Simulation summary

With LDA on r2SCAN+rVV10 geometries, we obtain for a free-standing (100) film of 6 cation layers cut from non-polar orthorhombic (Pbcn) Hf0.5Zr0.5O2 (indexed on a 4.9 × 5.7 × 5.2 Å cell, Hf and Zr in alternate planes, with 1 × (O replaced by NH) on each face per 30 Å² cell) (remark: not checked against measurements; it may have no barrier to the lower form; sensitive to the arrangement of H; only metastable) a magnitude of the difference between its faces' vacuum levels of 0.00 eV.
Calculations on the reaction GeH3Cl(g) → GeH3* + Cl* (dissociative adsorption; the two halves go to facing atoms of two dimer rows) at whichever two nearby dimer atoms give the lowest path (bare Si and bare Si) on adsorbate-free Si(001)-(2×1) (in-plane supercell area 2.36 nm²) with r2SCAN+rVV10 (remark: this method missed its lab check on barriers; a state with two lone dangling bonds may have a lower, spin-polarized form; the saddle may be that of another motion) yield an activation barrier (from the adsorbed state) of 0.09 eV and an overall barrier (largest rise from any state to a later one) of 0.09 eV.
With DD-PBE0 on HSE06 geometries, we obtain for an Y atom occupying a Hf lattice site in HfSiO4 (I4_1/amd, no. 141) (charge 0, spin 1/2, about C1 symmetry, nucleus: Y with 8 O at 2.21 to 2.39 Å, part of the defect, 4.8 Å from the atom with the most spin) (remark: the defect's images may have set the spin's place; the isotropic part lacks core polarization) an isotropic ⁸⁹Y hyperfine coupling a of -1.97 MHz and an axial ⁸⁹Y hyperfine coupling b (A∥ = a + 2b) of -0.71 MHz.
With r2SCAN+rVV10, we obtain for a Pca2_1 ZrO2 (111) slab in vacuum (6 cation layers) (P along c, +P face capped with 1 OH⁻ and −P face with 1 H⁺, 2 Y substituting Zr plus 1 O vacancy per 46 Å² cell, dopants in the top cation layer of the +P face) (remark: this method missed its lab check; includes a lasting rearrangement of the host) a segregation energy from the film's middle (negative if favorable) of -1.032 eV per Y.
Calculations on CoSi2 (Fm-3m, no. 225) (fluorite, sheared on the (111) plane in the [1-10] direction, all other stresses relaxed to zero) with r²SCAN yield a strain energy (at 1.4% shear strain) of 0.5 meV/atom, a strain energy (at 3.5% shear strain) of 2.9 meV/atom, a strain energy (at 7% shear strain) of 11.6 meV/atom and a strain energy (at 10.5% shear strain) of 25.5 meV/atom.
With r²SCAN, we obtain for an O atom (bonded to 3 Ga; 2.48 Å from the defect) at an O vacancy holding two H (charge 0; as two H on metals; the missing O was bonded to 3 Ga; nearest metals Ga at 1.7 Å, Ga at 1.9 Å, Ga at 2.0 Å, Ga at 3.2 Å and Zn at 3.2 Å) in amorphous gallium-zinc oxide (5:1 Ga:Zn) (remark: such values missed their lab check; a learned potential made the glass; includes a lasting rearrangement of the glass) a quadrupole coupling C_Q of ¹⁷O of 5.13 MHz and a field-gradient asymmetry η of 0.28.
Calculations on a Ru atom (in C14H17Ru; bonded to 7 C, and to 3 Ta of the surface) of reacted Ru(EtCp)2 (split into C14H17Ru (on Ta) and H (on Ta)) on adsorbate-free Ta(110) (at a coverage of 0.81/nm²) with RPBE ΔSCF on r2SCAN+rVV10 geometries (remark: its lab check passed, but had no case like this; its calibration, in a metal, may not carry over; other products may be lower; less sure for a transition metal in a compound) yield a core-level Ru 3d5/2 binding energy (from the Fermi level, calibrated to one measured line) of 279.65 eV.
Calculations on a Ge atom occupying an Al lattice site neighboring the N vacancy in AlN (charge +1, spin 1/2, about Cs symmetry, nucleus: Al with 3 N at 1.86 to 1.89 Å, 3.11 Å from the atom with the most spin, mean of 2 alike) with HSE yield a quadrupole coupling eQVzz/h of ²⁷Al of 13.5 MHz, a field-gradient asymmetry η of 0.35, a net spin on the atom (in its Voronoi cell) of 0.142 electrons, a net s spin on the atom (in its PAW sphere) of 0.013 electrons, a net p spin on the atom (in its PAW sphere) of 0.022 electrons and a net d spin on the atom (in its PAW sphere) of 0.008 electrons.
With RPBE-D3(0) on r2SCAN+rVV10 geometries, we obtain for one F atom on suspended graphene containing a double vacancy with its 4 rim C atoms replaced by O (remark: r2SCAN+rVV10 missed the one such barrier measured; the atom probably desorbs more easily than it passes; partly strain, at r2SCAN+rVV10's lattice constant) a barrier to pass through the sheet from where it lands of 4.35 eV.
Calculations on the reaction O-H* + Ga(acac)3 → O-Ga(acac)2* + Hacac (first ligand exchange) on β-phase Ga2O3(010) surface after hydroxylation, with areal densities of 5.8 nm⁻² for terminal OH and 5.8 nm⁻² for bridging OH (in-plane supercell area 1.37 nm²) with ωB97M-V//r2SCAN+rVV10 (remark: r2SCAN+rVV10 missed its lab check on barriers) yield an activation barrier (from the adsorbed state) of 0.83 eV, a transition-state energy (relative to the separated reactants) of -0.62 eV and a reverse barrier (from the adsorbed state) of 0.85 eV.
With r2SCAN+rVV10, we obtain for a Cl monomer on bare NiAl(110) (remark: this method missed its lab check on barriers) a hopping diffusion barrier in the easiest direction of 0.048 eV and a hopping diffusion barrier in the second easiest direction of 0.129 eV.
Calculations on the reaction Ti(N(CH3)2)3(Cp)* → Ti(N(CH3)2)2(Cp)* + N(CH3)2* on Si-terminated C54-TiSi2(111) precovered with 7.7 CH3 per nm² (slab cell with a surface area of 1.82 nm²) with harmonic transition-state theory on rev-vdW-DF2 (remark: this method missed its lab check on clean surfaces' barriers; the surface itself rearranges; an adsorbed state may be short-lived; the barrier may be too high, as the path starts above the reactants' lowest state; the layer rearranges into a higher form than its reference, and a lower one may exist; may be too fast, as any rise to the separated fragments isn't counted) yield a log10 of the forward rate constant in s⁻¹ (200 °C) of -11.6, a log10 of the forward rate constant in s⁻¹ (300 °C) of -7.5 and a log10 of the forward rate constant in s⁻¹ (400 °C) of -4.7.
With r2SCAN+rVV10, we obtain for the removal of one surface atom as H2O(g) on amorphous HfO2 with 6.7 OH/nm² after adsorption of 0.8 HF/nm² (1.20 nm² slab cell) (remark: not checked against measurements; a rebuilt layer, which a real surface needn't reach; an upper bound; one patch of a glass that a learned potential made) a removal energy (at the easiest site found, with any ligands taken from the surface) of 1.53 eV.
Calculations on antipolar orthorhombic (Pbca) HfO2 with Si on 3.12% of the cation sites and Sn on 3.12% of the cation sites (stress-free, one quasi-random Hf30SiSnO64 cell) with r2SCAN+rVV10 (remark: not checked against measurements) yield an energy relative to the polar Pca21 phase of -4.9 meV per formula unit.
Calculations on Mg on Si's site next to vanadium (V, which isn't a vacancy) on Si's site in 4H-SiC (P63mc) (4H polytype, charge 0, Cs symmetry, atom: the defect's Mg, with 4 C as neighbours) with r²SCAN (remark: a nearby empty level may soften the modes too much) yield an on-site force constant (stiffest axis, with all other atoms held) of 13.5 eV/Å², an on-site force constant (middle axis, with all other atoms held) of 10.7 eV/Å² and an on-site force constant (softest axis, with all other atoms held) of 9.72 eV/Å².
Calculations on the reaction HCOOH* → COOH* + H* on Ru(10-15) precovered with 0.6 cymene per nm² (1.69 nm² cell, cymene: p-cymene) with optB88-vdW//rev-vdW-DF2 (remark: the same calculation in rev-vdW-DF2 missed its lab check on clean surfaces' barriers; the search may have missed a lower arrangement of the layer; any barrier to entering the layer is left out) yield an energy of the transition state relative to the gas-phase reactant of -0.96 eV.
With CCSD(T)//ωB97X-D3(BJ), we obtain for the gas-phase dissociative ionization e⁻ + B(CH2SiMe3)Cl2 → BCl2⁺ + CH2SiMe3 + 2 e⁻ (remark: not checked against measurements) a thermochemical threshold energy at 0 K of 11.98 eV.
With HSE06 on r2SCAN geometries, we obtain for an O atom (bonded to 3 In and 1 Zn; 3.67 Å from the defect) at an O vacancy holding one H (charge +1; as H on metal; the missing O was bonded to 4 In; nearest metals In at 2.0 Å, In at 2.4 Å, In at 2.4 Å, In at 2.9 Å and In at 3.4 Å) in amorphous indium-zinc oxide (5:1 In:Zn) (remark: such values missed their lab check; a learned potential made the glass) a quadrupole coupling C_Q of ¹⁷O of 1.52 MHz.
With r2SCAN+rVV10, we obtain for the etch step HBr(g) → Br (on 1 Al) + H (on 1 O), with the surface's O-Al and O-Al parted (HBr splitting its H-Br bond, starting over Al and O) on a-Al2O3 with 7.2 F atoms/nm² (A_cell = 1.11 nm²) (remark: one patch of a glass that a learned potential made; the surface is metastable, as it has a lower form) a zero-point correction to the activation barrier (from the adsorbed state) of -0.05 eV, a zero-point correction to the transition-state energy (relative to the separated reactants) of -0.01 eV and a zero-point correction to the adsorption energy before reaction of 0.04 eV.
Calculations on polar orthorhombic (Pca21) HfO2 with La on 9.38% of the cation sites and V on 9.38% of the cation sites (stress-free, one quasi-random Hf26La3V3O64 cell, uniform polarization reversal with the polar and spacer layers swapping roles) with GGA-PBEsol (remark: the same calculation in r2SCAN+rVV10 missed its lab check; the polar phase is strongly distorted; real films switch at far lower fields) yield an intrinsic coercive field from the path's steepest slope (forward) of 8.6 MV/cm and an intrinsic coercive field from the path's steepest slope (backward) of 6.3 MV/cm.
Calculations on the gas-phase dissociative electron attachment e⁻ + ScCl3(NHMe2) → ScCl2(NHMe2) + Cl⁻ with CCSD(T)//ωB97X-D3(BJ) (remark: not checked against measurements) yield a thermochemical threshold energy at 0 K of 2.04 eV.
Calculations on the surface reaction CHCHCHCHCCH_ads → CHCCHCHCHC_ads + H_ads on single-crystal Cu(111) with r2SCAN+rVV10//rev-vdW-DF2 (remark: the same calculation in rev-vdW-DF2 missed its lab check) yield an activation barrier from the adsorbed reactant of 0.69 eV.
Calculations on a Zn atom (bonded to 4 O; to 5 O without the defect; 3.50 Å from the defect) at interstitial H (charge -1; as H on metal; nearest metals Zn at 1.7 Å, Zn at 1.7 Å, Zn at 2.6 Å, In at 2.6 Å and In at 3.3 Å) in amorphous indium-zinc oxide (1:5 In:Zn) with r²SCAN (remark: such values missed their lab check; a learned potential made the glass; usually not the lowest form at this charge) yield a quadrupole coupling C_Q of ⁶⁷Zn of 19.2 MHz and a field-gradient asymmetry η of 0.88.
With r2SCAN ΔSCF on r2SCAN+rVV10 geometries, we obtain for an F atom (bonded to Mo; F-Mo 1.85 Å) of intact adsorbed MoF6 on adsorbate-free Al(111) (at a coverage of 0.91/nm²) (remark: not checked against measurements; at best metastable, as a reacted form is lower) a core-level F 1s binding-energy shift (relative to F bonded to Mo in gaseous MoF6, after adding the adsorbate-free surface's work function) of -5.27 eV, an initial-state part of the F 1s shift (relative to F bonded to Mo in gaseous MoF6, after adding the adsorbate-free surface's work function) of -2.43 eV and a final-state (screening) part of the F 1s shift (relative to F bonded to Mo in gaseous MoF6, after adding the adsorbate-free surface's work function) of -2.84 eV.
With PBEsol ΔSCF on r2SCAN geometries, we obtain for the S–vacancy pair in C (Fd-3m, no. 227) (charge 0, atom: C with 4 C at 1.54 to 1.57 Å, 3.1 Å from the defect) (remark: such values missed their lab check; one k-point can split like atoms by about 0.3 eV) a core-level C 1s binding-energy shift (relative to the perfect crystal) of 0.13 eV.
With DD-PBE0 on HSE06 geometries, we obtain for a Pt atom occupying a Zn lattice site in ZnO (charge -1, spin 1/2, about Cs symmetry, nucleus: Zn with 4 O at 1.96 to 1.97 Å, 5.02 Å from the atom with the most spin) a quadrupole coupling eQVzz/h of ⁶⁷Zn of 0.77 MHz and a net spin on the atom (in its Voronoi cell) of 0.005 electrons.
Calculations on Ru(Me-amd)2(CO)2 adsorbed on Al-terminated RuAl(100) precovered with 4.3 C2H5 per nm² (1.61 nm² cell, Me-amd: N,N'-dimethylacetamidinate) with RPBE//rev-vdW-DF2 (remark: the same calculation in rev-vdW-DF2 missed its lab check on clean surfaces) yield an adsorption energy (negative if bound) of 0.81 eV.
With r2SCAN+rVV10//rev-vdW-DF2, we obtain for conversion of surface-bound cyclo[C(O)CCH2CH2CHCCH2CH2] to cyclo[C(O)CCHCH2CHCCH2CH2] by O adatoms, with OH* as co-product, on Pt(111) (remark: not checked against measurements) a reaction energy (each species adsorbed separately) of -0.47 eV.
Calculations on As migration by the vacancy mechanism in zinc-blende InP (F-43m) (path: the lowest for long-range travel, on P's site, paired with a vacancy of P, charge -1) with r²SCAN (remark: a rival form or path lies close; this method missed its lab check) yield a lowest principal value of the saddle's elastic dipole less the ground state's orientation average (positive if it expands the crystal) of -4.9 eV, a middle principal value of the saddle's elastic dipole less the ground state's orientation average (positive if it expands the crystal) of 2.6 eV and a highest principal value of the saddle's elastic dipole less the ground state's orientation average (positive if it expands the crystal) of 11.1 eV.
With r²SCAN, we obtain for Si on B's site next to a vacancy of B in BN (F-43m) (in its lowest form at each charge) (remark: not checked against measurements) a lowest principal value of the elastic dipole (positive if it expands the crystal) (charge 0) of 15.4 eV, a middle principal value of the elastic dipole (positive if it expands the crystal) (charge 0) of 17.2 eV and a highest principal value of the elastic dipole (positive if it expands the crystal) (charge 0) of 24.1 eV.
With PBEsol+SOC + Landauer transport, we obtain for O interstitial at the asymmetric Σ27 (1 -4 1)/(-11 -4 5) grain boundary in fcc Ir (35.4° misorientation) (MLIP stability rank 88/123 (rank 1 most stable), solute coverage 1.06 atoms/nm²) (remark: the same calculation in r2SCAN missed its lab check on pure metals' clean boundaries) a specific resistance added to the clean boundary's of 0.051 fΩ m², a specific resistance of 0.700 fΩ m², a mean electron reflection probability (incident from the (1 -4 1) grain) of 57.6 %, a mean electron reflection probability (incident from the (-11 -4 5) grain) of 57.3 % and a Landauer conductance per area of 0.8214 ×10¹⁵ S/m².
With PBEsol on HSE06 geometries, we obtain for an Al atom occupying a Ga lattice site neighboring a Be atom occupying a Ga lattice site in GaN (charge 0, spin 1/2, about Cs symmetry, nucleus: Al with 4 N at 1.88 to 1.90 Å, part of the defect, 1.89 Å from the atom with the most spin) (remark: the isotropic part lacks core polarization) an isotropic ²⁷Al hyperfine coupling a of -19.8 MHz and an axial ²⁷Al hyperfine coupling b (A∥ = a + 2b) of 0.75 MHz.